- HoCrBr₆ [C2, monoclinic]: DFT-HSE06 (remark: 4f levels left out) computed minimum vertical gap between the valence and conduction bands 3.24 eV